Calculated properties

| formula | symmetry | case | functional | remark | result |
|---|---|---|---|---|---|
| baddeleyite-type HfO2 | - | sulfur-for-oxygen substitution next to interstitial hydrogen (S_O–H_i), charge 0, spin 1/2, on the O site with 3 Hf at a mean 2.08 Å, about C1 symmetry, nucleus: Hf with 6 O at 2.05 to 2.26 Å, 1 H at 2.36 Å and 1 S at 2.57 Å, 2.36 Å from the atom with the most spin | HSE06 | this charge is never the stable one; the isotropic part lacks core polarization | ¹⁷⁷Hf principal hyperfine coupling constant (smallest in magnitude) -7.56 MHz; intermediate-magnitude principal value of the ¹⁷⁷Hf hyperfine tensor -8.40 MHz; largest-magnitude principal value of the ¹⁷⁷Hf hyperfine tensor -9.94 MHz |
| wurtzite AlN co-doped with Ga (12.5% of cation sites) and Lu (12.5% of cation sites) | - | stress-free, single Al36Ga6Lu6N48 special quasirandom structure, lowest-barrier path found without constraints for polarization reversal in 48 formula units | LDA | not checked against measurements | polarization reversal barrier 82.3 meV per formula unit |
| bixbyite In2O3 | Ia-3, no. 206 | gold-for-indium substitution (Au_In), charge +1, spin 1/2, on the In site with 6 O at a mean 2.18 Å, about Ci symmetry, nucleus: O with 1 Au at 2.03 Å and 3 In at 2.22 to 2.27 Å, 2.03 Å from the atom with the most spin, mean of 4 alike | r²SCAN on HSE06 geometries | this charge is never the stable one | quadrupolar coupling constant χ of oxygen-17 -7.31 MHz; N↑ − N↓ in the atom's Voronoi cell 0.023 electrons |
| H-covered 4H-SiC(000-1) with bilayer steps, apart from the reacting sites | - | reaction BH2* → BH* + H* (decomposition of an adsorbed fragment; the group's H moves to a surface Si atom that is two bonds from its site) at two neighbouring atoms of a step's edge (Si-BH2 and bare Si), 2.62 nm² slab cell | transition-state theory on HSE06-D3(BJ)//r²SCAN+rVV10 | r2SCAN+rVV10 missed its lab check on barriers; a higher saddle may lie on the way | base-10 logarithm of the barrier-crossing rate constant in s⁻¹ at 1100 °C 10.5; base-10 logarithm of the barrier-crossing rate constant in s⁻¹ at 1350 °C 10.8; base-10 logarithm of the barrier-crossing rate constant in s⁻¹ at 1600 °C 11.1 |
| bixbyite O3Y2 | - | chlorine-for-oxygen substitution (Cl_O), M_tot = 0 μ_B at q = +1, M_tot = 1 μ_B at q = 0 | r2SCAN | the host also self-traps holes; from an extrapolated curve; such barriers missed their lab check, and real ones can be far lower | Eb (Marcus), hole capture, q = 0 1.88 eV |
| surface reaction HCOOH(ads) → CHOH(ads) + O(ads) on Mo(110) precovered with 2.3 ethylcyclopentadienyl groups per nm² | - | simulation cell of 1.75 nm² in the surface plane | RPBE//rev-vdW-DF2 | - | transition-state energy relative to the adsorbed reactant 0.66 eV; reverse reaction barrier with respect to separately adsorbed products 1.15 eV |
| uncoated rutile-phase TiO2(110) | - | ordered monolayer of the carboxylic acid C7H6O2 (R-COOH → RCOO* + H*, R = phenyl, H* on a surface anion) | rev-vdW-DF2 | not checked against measurements; sensitive to the slab's thickness; a small difference, which magnifies errors | reaction energy per additional molecule as coverage goes from 2.61 to 3.49 nm⁻² (negative if favourable) -1.6 eV |
| amorphous In-Ga-Zn oxide (In:Ga:Zn = 2:3:1) | - | O atom (bonded to 4 In; 2.39 Å from the defect) at interstitial H (charge -1; as H on metal; nearest metals In at 1.9 Å, In at 2.0 Å, Ga at 2.7 Å, In at 3.1 Å and Zn at 3.2 Å) | r2SCAN | not checked against measurements; a learned potential made the glass; usually not the lowest form at this charge; includes a lasting rearrangement of the glass; without the cell's charged background, about 0.2 eV higher per unit of positive charge; with the core hole its sign may differ | initial-state O 1s core-level binding energy shift relative to the O average in the defect-free film -0.33 eV; initial-state ΔBE(O 1s) vs. the same atom without the defect -0.39 eV |
| amorphous ternary oxide containing indium and zinc in a mole ratio of 1 to 1 | - | Zn atom (bonded to 4 O; 2.95 Å from the defect) at an O vacancy holding two H (charge +2; as one H on metal and a hydroxyl; the missing O was bonded to 3 In; nearest metals In at 1.9 Å, In at 2.3 Å, In at 2.7 Å, Zn at 3.3 Å and Zn at 3.4 Å) | LAK on r²SCAN geometries | such values missed their lab check; a learned potential made the glass; includes a lasting rearrangement of the glass | ⁶⁷Zn quadrupole coupling constant (C_Q) 50.3 MHz |
| gas-phase dissociation SeCl(OtBu) → SeCl + OtBu | - | - | ωB97M-V//ωB97X-D3(BJ) | not checked against measurements | bond cleavage energy at 0 K 2.36 eV |
| Ru2Al3 | I4/mmm | Ta migration by the vacancy mechanism, on Al's site, paired with a vacancy of Al | r2SCAN | not checked against measurements; a lower, disordered structure isn't counted | impurity–vacancy binding energy (positive if attractive) 0.07 eV |
| non-crystalline SnO2 | - | reaction Sn-O + CH3OH → Sn-OCH3 + H-O of one molecule with one Sn-O bond, attack on the Sn of an SnO6 unit at one 1.92 Å bond chosen for a low saddle point, leaving O shared by 2 Sn with a bridging angle of 140° | transition-state theory on r²SCAN+rVV10 | not checked against measurements; a learned potential made the glass; other bonds change too; includes the molecule's move from another atom, where it may react more easily; rough, as the saddle's unstable mode wasn't resolved; the attacked bond doesn't fully break; no tunnelling or back reaction | log10(A/s⁻¹) at 25 °C (ZPE term included in A) 12.6; log10(A/s⁻¹) at 400 °C (ZPE term included in A) 12.8; log10(A/s⁻¹) at 900 °C (ZPE term included in A) 12.9 |
| α-CaF2 | - | oxygen-for-fluorine substitution (O_F), M_tot = 0 μ_B at q = +1, M_tot = 1 μ_B at q = 0 | HISS | this method missed its lab check | ε(+/0) − Ev 2.75 eV; Ec − ε(+/0) 7.84 eV |
| amorphous In-Ga oxide (In:Ga = 1:2) | - | O atom (bonded to 2 In and 2 Ga; 3.85 Å from the defect) at interstitial H (charge +1; as a hydroxyl; nearest metals Ga at 2.4 Å, Ga at 2.5 Å, In at 2.6 Å, Ga at 2.9 Å and In at 3.3 Å) | r2SCAN | such values missed their lab check; a learned potential made the glass; includes a lasting rearrangement of the glass | electric quadrupole coupling constant C_Q of the O-17 nucleus -2.41 MHz; EFG asymmetry parameter η 0.85 |
| SiO2/Si(001) | - | Si dangling bond (backed by three Si, a centre of the Pb family) near the interface, 0.9 Å into the Si from interface 1, total charge 0, reaction: Si-H + H2O → Si-OH + H2 | r2SCAN | one path at one site in one model; not checked against measurements | ΔETS relative to a lone neutral passivated DB and H2O gas 1.47 eV; ΔE of the final state (reference: passivated site alone at q = 0 and free H2O) -0.51 eV |
| wurtzite SrO with 4 Be for Sr in 16 formula units | - | one quasi-random cell, stress-free | HSE06 on r²SCAN+rVV10 geometries | not checked against measurements; the wurtzite cell is probably only metastable; the wurtzite cell's phonons weren't tested | energy relative to the B1 phase 52.5 meV per formula unit |
| clean Si0.5Ge0.5(100) p(2x2) slab with tilted dimers | - | one impact of a neutral 50 eV Ar atom, incident along the normal, aimed at a point 0.1 Å from the highest atom, which is Ge, on a line that passes 0.09 Å from Ge at the top and 1.84 Å from Ge 1.7 Å below the top, slab at 0 K | r²SCAN molecular dynamics | the slab is thin for this impact; one trajectory, not a mean | max. Ar depth relative to the highest host atom (positive below, negative above) -1.11 Å |
| wurtzite GaN | - | boron-for-gallium substitution next to a zinc-for-gallium substitution (B_Ga–Zn_Ga), charge -1, atom: N with 1 B at 1.59 Å, 2 Ga at 1.96 to 1.97 Å and 1 Zn at 2.08 Å, 1.6 Å from the defect | HSE06 ΔSCF on r²SCAN geometries | such values missed their lab check | N 1s BE shift vs. pristine crystal -0.66 eV |
| lone Ti adatom at a square-microfaceted A step on Al(111) | - | - | transition-state theory on RPBE with r²SCAN+rVV10's prefactor | the same calculation in r2SCAN+rVV10 missed its lab check on barriers; the adatom is metastable, as it's lower once it enters or rearranges the surface; only a scale, as the barrier is under 3 kT | adatom jump rate per path on the terrace at 250 °C 1.6e+11 s⁻¹; adatom jump rate per path on the terrace at 400 °C 3e+11 s⁻¹ |
| amorphous InGaZnO_x (In/Ga/Zn molar ratio 1/1/2) | - | O atom (neighbours Zn at 1.96 Å (which has 3 O), Zn at 2.02 Å (4 O), In at 2.19 Å (6 O), Ga at 2.23 Å (6 O), In at 2.37 Å (4 O); 3.15 Å from the defect) at an O vacancy with one H 3.1 Å away (charge 0; as H on metal; the missing O was bonded to 2 Ga and 1 Zn; the metals nearest to the vacant site are In at 1.9 Å, Zn at 2.2 Å, Ga at 2.7 Å, In at 3.0 Å and Ga at 3.1 Å) | r2SCAN | a learned potential made the glass; it may ionize in a larger cell; this form is never the stable one in HSE06 | Ns↑ − Ns↓ in the atom's PAW sphere 0.011 electrons; p-orbital spin population in the atom's PAW sphere 0.087 electrons |
| gaseous AlCl2(dmp) | - | name: dichloro(3-dimethylaminopropyl)aluminium | G0W0@ωB97X-D3(BJ)//ωB97X-D3(BJ) | not checked against measurements | negative of the energy of occupied level 20 relative to vacuum, counted from the highest, degenerate levels grouped 22.7 eV; negative of the energy of occupied level 21 relative to vacuum, counted from the highest, degenerate levels grouped 23.9 eV; negative of the energy of occupied level 22 relative to vacuum, counted from the highest, degenerate levels grouped 24.0 eV; negative of the energy of occupied level 23 relative to vacuum, counted from the highest, degenerate levels grouped 24.1 eV; negative of the energy of occupied level 24 relative to vacuum, counted from the highest, degenerate levels grouped 25.2 eV; negative of the energy of occupied level 25 relative to vacuum, counted from the highest, degenerate levels grouped 30.1 eV |
| amorphous In-Zn oxide (In:Zn = 1:3) | - | Zn atom (bonded to 4 O; 3.48 Å from the defect) at an O vacancy (charge +2; the missing O was bonded to 1 In and 3 Zn; nearest metals Zn at 2.1 Å, Zn at 2.1 Å, In at 2.5 Å, Zn at 2.8 Å and In at 3.3 Å) | r2SCAN | such values missed their lab check; a learned potential made the glass; the sign means little, as η is near 1 | ⁶⁷Zn quadrupole coupling constant (C_Q) -17.0 MHz; EFG asymmetry parameter η 0.99 |
| Si dangling-bond centre with three Si neighbours near the interface of SiO2 and Si0.75Ge0.25(001) strained to Si | - | 0.8 Å into the Si0.75Ge0.25 from interface 2, total charge 0, reaction: Si• + HCl → Si-Cl + H | HSE06 | one path at one site in one model; not checked against measurements | energy of the separated products relative to the separated reactants 1.26 eV |
| amorphous Ga2O3 | - | Ga atom (bonded to 4 O at 1.83 to 1.92 Å), defect-free, quenched sample 7 | HSE06 on r²SCAN geometries | such values missed their lab check; a learned potential made the glass | quadrupole interaction constant C_Q of the ⁷¹Ga nucleus 28.5 MHz |